r²SCAN, from the Fermi surface run on Au3Ta (space group I4/mmm) finished: mean plasma frequency = 4.37 eV
r²SCAN run on cryolite-type sodium hexafluoroindate finished: bulk modulus = 46 GPa
r²SCAN+rVV10 run on ZB gallium(III) arsenide finished: density = 5.34 g/cm³, cohesive energy = 3.49 eV/atom [observed: density 5.318 g/cm³ (cubic, 300 K), cohesive energy 156 kcal/mol]
r²SCAN run on B20 TcSi finished: bulk modulus = 242 GPa
r²SCAN's bands fitted to HSE06's (with spin-orbit coupling) run on BiSb3Te6 (space group R3m), temperature: 300, bands: hse06, doping: 19 finished: band gap of the bands used, in HSE06 with spin-orbit coupling, negative for an overlap = 0.11 eV
r²SCAN run on filled beta-Mn-type Re2Mo3C finished: formation energy = 0.00 eV per atom
r²SCAN run on strontium orthosilicate (Sr2SiO4) (space group Imma) finished: lattice thermal conductivity along a at 300 K by the Boltzmann equation in r2SCAN = 2.92 W/(m K), lattice thermal conductivity along b at 300 K by the Boltzmann equation in r2SCAN = 2.14 W/(m K), lattice thermal conductivity along c at 300 K by the Boltzmann equation in r2SCAN = 1.75 W/(m K), free path beyond which half of the heat is carried at 300 K by the Boltzmann equation in r2SCAN = 7.6 nm, mean lattice thermal conductivity with one isotope of each element at 300 K by the Boltzmann equation in r2SCAN = 2.28 W/(m K), share of the heat-carrying phonons' scattering that is by four-phonon collisions at 300 K by the Boltzmann equation in r2SCAN = 11.9 %
r²SCAN run on α-MnS (space group Fm-3m) finished: bulk modulus = 84 GPa [observed: bulk modulus 81 GPa (alabandite, XRD under pressure)]
r²SCAN run on Ti4TaOs (space group P3m1) finished: net magnetic moment = 0.03 μB per atom
r²SCAN run on SnOs (space group P213) finished: bulk modulus = 188 GPa
r²SCAN+rVV10 run on (401) monoclinic dysprosia surface (space group C2/m) finished: surface energy = 1.30 J/m²
HSE run on Ti12K2O25 (space group P1) finished: volume = 12.6 Å³ per atom
r²SCAN run on RuNiBa2O6 (space group P-3m1) finished: calculated band gap = 0.00 eV
r²SCAN run on (121) Al4Au4Ba surface (space group I4/m) finished: work function = 3.85 eV
r²SCAN run on SrZrO3 (space group Pnma) (remark: without LO-TO splitting) finished: highest zone-center phonon frequency = 787 cm⁻¹
r²SCAN run on ReDyBa2O6 (space group Fm-3m) finished: density = 8.12 g/cm³, energy above competing phases = -27 meV/atom, states at Fermi level = 0.41 per eV per atom
HSE run on ZrSnSe4 (space group P-3m1) finished: calculated least direct gap = 1.56 eV
Boltzmann equation in r²SCAN+rVV10 run on Ga2Cu2TeSe3 (space group C2) finished: share of the lattice thermal conductivity that is tunnelling between modes in r2SCAN with dispersion forces at 300 K = 1.33 %, ratio of the best direction's lattice thermal conductivity to the worst's at 300 K by the Boltzmann equation in r2SCAN = 1.16, lattice thermal conductivity in its worst direction at 300 K by the Boltzmann equation in r2SCAN = 7.06 W/(m K), mean width of the phonons, as a share of their frequency, in r2SCAN with dispersion forces at 300 K = 1.7 %, mean lattice thermal conductivity at 300 K by the Boltzmann equation in r2SCAN = 7.74 W/(m K)
G0W0 with spin-orbit coupling run on SnGa4Sb2Se (space group I-42m) finished: calculated band gap = 0.48 eV
r²SCAN+U+rVV10 run on Fe2MnCl8 (space group C2/m) (remark: the magnetic order is undecided) finished: largest atomic moment = 4.42 μB, magnetisation = 0.00 T, lead of parallel spins over the best other order = -24 meV per magnetic atom
r²SCAN+rVV10, from the optical spectrum run on CuZr2Sb3 (space group P-4m2) finished: plasma energy of the free electrons = 3.62 eV
r²SCAN+rVV10 run on Sn6Te5 (space group C2/m) finished: formation energy = -0.12 eV per atom
r²SCAN+U run on VCeO4F (space group Pnma) finished: shear modulus = 35 GPa, Young's modulus = 93 GPa
anisotropic Eliashberg theory in r²SCAN run on GaTi3C2 MAX phase finished: superconducting temperature by anisotropic Eliashberg theory in r2SCAN, with any correction for spin-orbit coupling = 0.0 K
r²SCAN run on (100) AlHf surface (space group P4/mmm) finished: work function = 4.27 eV
r²SCAN run on (10-10) In3Pd2Sc3 surface (space group P-62m) finished: work function = 4.01 eV
r²SCAN run on ZrMo7 (space group P4/mmm), (103) surface finished: surface energy = 3.06 J/m²
r²SCAN run on A15 V3Au (space group Pm-3n), (100) surface finished: surface energy = 2.35 J/m²
r²SCAN run on Al22Mg7O40 (space group Cm) finished: bulk modulus = 203 GPa
r²SCAN run on rhombohedral LAO finished: static dielectric constant = 26.9 [observed: static permittivity 24.1 (single crystal, K11 and K33 about equal, at 145 GHz)]
r²SCAN run on Co3FeNb2 (space group P63/mmc) finished: bulk modulus = 186 GPa
HSE06+D3 run on CuBe2AlTe4 (space group I-42m) finished: net magnetic moment = 0.00 μB per atom